formula  space group  system  functional  remark  result
rhombohedral PbCdSeTe  No. 160  (11-20) surface, slab thickness = 6.5 Å  DFT-LDA  doubtful: it includes the strain energy of another functional's geometry  surface energy 0.36 J/m²
rhombohedral SnSb2S2Te2  No. 166  neutral missing Te atom, cell size N_atoms = 28  r²SCAN  -  mean outward shift of the defect site's first shell of neighbours -0.101 Å; largest shift of a host atom 0.708 Å